Simulation summary

| Compound | Space group | Method | Result |
|---|---|---|---|
| Co<sub>2</sub>Ni<sub>2</sub>Rh | C2/m | r²SCAN | states at the Fermi level per eV per atom of its element (Co 3d) 0.85; states at the Fermi level per eV per atom of its element (Ni 3d) 0.59; states at the Fermi level per eV per atom of its element (Rh 4d) 0.53 |
| CaFe5P3 | Cmcm | r²SCAN | states at the Fermi level per eV per atom of its element (Ca 3d) 0.18; states at the Fermi level per eV per atom of its element (Fe 3d) 0.54; states at the Fermi level per eV per atom of its element (P 3p) 0.12 |
| Cr<sub>3</sub>NiRh<sub>6</sub> | P2<sub>1</sub>/m | r²SCAN | states at the Fermi level per eV per atom of its element (Cr 3d) 0.86; states at the Fermi level per eV per atom of its element (Ni 3d) 1.11; states at the Fermi level per eV per atom of its element (Rh 4d) 0.80 |
| Co9Si4B2 | I-42m | r²SCAN | states at the Fermi level per eV per atom of its element (Co 3d) 0.35; states at the Fermi level per eV per atom of its element (Si 3p) 0.12; states at the Fermi level per eV per atom of its element (B 2p) 0.10 |
| MnCo<sub>3</sub>Ga<sub>2</sub> | P-3m1 | r²SCAN | states at the Fermi level per eV per atom of its element (Mn 3d) 0.54; states at the Fermi level per eV per atom of its element (Co 3d) 0.76; states at the Fermi level per eV per atom of its element (Ga 4s) 0.022; states at the Fermi level per eV per atom of its element (Ga 4p) 0.23 |
| WFe4Rh | F-43m | r²SCAN | states at the Fermi level per eV per atom of its element (W 5d) 0.77; states at the Fermi level per eV per atom of its element (Fe 3d) 0.52; states at the Fermi level per eV per atom of its element (Rh 4d) 0.49 |
| Ta<sub>4</sub>BTe<sub>4</sub> | Pbam | r2SCAN+rVV10 | states at the Fermi level per eV per atom of its element (Ta 5d) 0.62; states at the Fermi level per eV per atom of its element (B 2p) 0.007; states at the Fermi level per eV per atom of its element (Te 5s) 0.003; states at the Fermi level per eV per atom of its element (Te 5p) 0.35 |
| Tl<sub>2</sub>Mn<sub>2</sub>TiTe<sub>6</sub> | C2/m | r2SCAN+rVV10 | states at the Fermi level per eV per atom of its element (Tl 6s) 0.082; states at the Fermi level per eV per atom of its element (Tl 6p) 0.13; states at the Fermi level per eV per atom of its element (Mn 3d) 0.26; states at the Fermi level per eV per atom of its element (Ti 3d) 0.80; states at the Fermi level per eV per atom of its element (Te 5s) 0.013; states at the Fermi level per eV per atom of its element (Te 5p) 0.45 |
| Ca<sub>2</sub>AuGe<sub>3</sub> | Fmmm | r²SCAN | states at the Fermi level per eV per atom of its element (Ca 3d) 0.16; states at the Fermi level per eV per atom of its element (Au 5d) 0.025; states at the Fermi level per eV per atom of its element (Ge 4s) 0.002; states at the Fermi level per eV per atom of its element (Ge 4p) 0.12 |
| Nb<sub>5</sub>Fe<sub>4</sub>Si<sub>4</sub> | I4/m | r²SCAN | states at the Fermi level per eV per atom of its element (Nb 4d) 0.56; states at the Fermi level per eV per atom of its element (Fe 3d) 0.53; states at the Fermi level per eV per atom of its element (Si 3p) 0.11 |
| Ca<sub>3</sub>Cu<sub>8</sub>Ag | R3m | r²SCAN | states at the Fermi level per eV per atom of its element (Ca 3d) 0.63; states at the Fermi level per eV per atom of its element (Cu 3d) 0.12; states at the Fermi level per eV per atom of its element (Ag 4d) 0.028 |
| Ta2Nb3C4 | C2/m | r²SCAN | states at the Fermi level per eV per atom of its element (Ta 5d) 0.44; states at the Fermi level per eV per atom of its element (Nb 4d) 0.36; states at the Fermi level per eV per atom of its element (C 2p) 0.10 |
| Fe<sub>5</sub>Si | P-3m1 | r²SCAN | states at the Fermi level per eV per atom of its element (Fe 3d) 0.64; states at the Fermi level per eV per atom of its element (Si 3p) 0.21 |
| Mn3Ir | Cmcm | r²SCAN | states at the Fermi level per eV per atom of its element (Mn 3d) 0.32; states at the Fermi level per eV per atom of its element (Ir 5d) 0.32 |
| Cr5Te6Se2 | C2/m | r²SCAN | states at the Fermi level per eV per atom of its element (Cr 3d) 0.21; states at the Fermi level per eV per atom of its element (Te 5s) 0.012; states at the Fermi level per eV per atom of its element (Te 5p) 0.37; states at the Fermi level per eV per atom of its element (Se 4p) 0.23 |
| ZrCrAs | P-62m | r²SCAN | states at the Fermi level per eV per atom of its element (Zr 4d) 0.61; states at the Fermi level per eV per atom of its element (Cr 3d) 1.12; states at the Fermi level per eV per atom of its element (As 4s) 0.018; states at the Fermi level per eV per atom of its element (As 4p) 0.16 |
| Ca<sub>2</sub>PdIn<sub>3</sub> | Pmm2 | r²SCAN | states at the Fermi level per eV per atom of its element (Ca 3d) 0.30; states at the Fermi level per eV per atom of its element (Pd 4d) 0.20; states at the Fermi level per eV per atom of its element (In 5s) 0.033; states at the Fermi level per eV per atom of its element (In 5p) 0.44 |
| Ba2Zn3AlSn4 | P-4m2 | r²SCAN | states at the Fermi level per eV per atom of its element (Ba 5d) 0.16; states at the Fermi level per eV per atom of its element (Zn 3d) 0.006; states at the Fermi level per eV per atom of its element (Al 3p) 0.12; states at the Fermi level per eV per atom of its element (Sn 5s) 0.040; states at the Fermi level per eV per atom of its element (Sn 5p) 0.24 |
| Ni<sub>4</sub>GaSi | Pmc2<sub>1</sub> | r²SCAN | states at the Fermi level per eV per atom of its element (Ni 3d) 0.38; states at the Fermi level per eV per atom of its element (Ga 4s) 0.020; states at the Fermi level per eV per atom of its element (Ga 4p) 0.18; states at the Fermi level per eV per atom of its element (Si 3p) 0.19 |
| Sr<sub>4</sub>CuAg<sub>3</sub> | Pmm2 | r²SCAN | states at the Fermi level per eV per atom of its element (Sr 4d) 0.71; states at the Fermi level per eV per atom of its element (Cu 3d) 0.052; states at the Fermi level per eV per atom of its element (Ag 4d) 0.030 |
| Ba<sub>2</sub>Ag<sub>7</sub>Zn<sub>2</sub> | C2/m | r²SCAN | states at the Fermi level per eV per atom of its element (Ba 5d) 0.95; states at the Fermi level per eV per atom of its element (Ag 4d) 0.047; states at the Fermi level per eV per atom of its element (Zn 3d) 0.007 |
| Y3ScGa2 | Ibam | r²SCAN | states at the Fermi level per eV per atom of its element (Y 4d) 0.61; states at the Fermi level per eV per atom of its element (Sc 3d) 0.47; states at the Fermi level per eV per atom of its element (Ga 4s) 0.007; states at the Fermi level per eV per atom of its element (Ga 4p) 0.28 |
| CaYPd6 | P-6m2 | r²SCAN | states at the Fermi level per eV per atom of its element (Ca 3d) 0.18; states at the Fermi level per eV per atom of its element (Y 4d) 0.42; states at the Fermi level per eV per atom of its element (Pd 4d) 0.30 |
| Sc12Co6Pt | Im-3 | r²SCAN | states at the Fermi level per eV per atom of its element (Sc 3d) 0.77; states at the Fermi level per eV per atom of its element (Co 3d) 0.54; states at the Fermi level per eV per atom of its element (Pt 5d) 0.097 |
| Ca<sub>2</sub>Rh<sub>3</sub>PdAs<sub>4</sub> | P-4m2 | r²SCAN | states at the Fermi level per eV per atom of its element (Ca 3d) 0.31; states at the Fermi level per eV per atom of its element (Rh 4d) 0.80; states at the Fermi level per eV per atom of its element (Pd 4d) 0.45; states at the Fermi level per eV per atom of its element (As 4s) 0.069; states at the Fermi level per eV per atom of its element (As 4p) 0.42 |
| Ba3InGa3 | C2/m | r²SCAN | states at the Fermi level per eV per atom of its element (Ba 5d) 0.57; states at the Fermi level per eV per atom of its element (In 5s) 0.020; states at the Fermi level per eV per atom of its element (In 5p) 0.20; states at the Fermi level per eV per atom of its element (Ga 4s) 0.024; states at the Fermi level per eV per atom of its element (Ga 4p) 0.59 |
| Ba4PdGa | C2/c | r²SCAN | states at the Fermi level per eV per atom of its element (Ba 5d) 0.53; states at the Fermi level per eV per atom of its element (Pd 4d) 0.042; states at the Fermi level per eV per atom of its element (Ga 4s) 0.014; states at the Fermi level per eV per atom of its element (Ga 4p) 0.57 |
| SnTeSe | Pmn2<sub>1</sub> | r2SCAN+rVV10 | states at the Fermi level per eV per atom of its element (Sn 5s) 0.038; states at the Fermi level per eV per atom of its element (Sn 5p) 0.007; states at the Fermi level per eV per atom of its element (Te 5s) 0.002; states at the Fermi level per eV per atom of its element (Te 5p) 0.21; states at the Fermi level per eV per atom of its element (Se 4p) 0.061 |
| Ti<sub>2</sub>FeCoRh<sub>2</sub>Al<sub>2</sub> | P-4m2 | r²SCAN | states at the Fermi level per eV per atom of its element (Ti 3d) 0.21; states at the Fermi level per eV per atom of its element (Fe 3d) 0.11; states at the Fermi level per eV per atom of its element (Co 3d) 0.20; states at the Fermi level per eV per atom of its element (Rh 4d) 0.14; states at the Fermi level per eV per atom of its element (Al 3p) 0.11 |
| Sr<sub>2</sub>Ir<sub>3</sub>PdAs<sub>4</sub> | P-4m2 | r²SCAN | states at the Fermi level per eV per atom of its element (Sr 4d) 0.27; states at the Fermi level per eV per atom of its element (Ir 5d) 0.51; states at the Fermi level per eV per atom of its element (Pd 4d) 0.36; states at the Fermi level per eV per atom of its element (As 4s) 0.023; states at the Fermi level per eV per atom of its element (As 4p) 0.31 |
| PuSb | P4/mmm | r2SCAN+rVV10 | states at the Fermi level per eV per atom of its element (Pu 6d) 0.36; states at the Fermi level per eV per atom of its element (Pu 5f) 1.04; states at the Fermi level per eV per atom of its element (Sb 5s) 0.002; states at the Fermi level per eV per atom of its element (Sb 5p) 0.13 |
| Zr4PtZn3 | Pmm2 | r²SCAN | states at the Fermi level per eV per atom of its element (Zr 4d) 1.11; states at the Fermi level per eV per atom of its element (Pt 5d) 0.22; states at the Fermi level per eV per atom of its element (Zn 3d) 0.022 |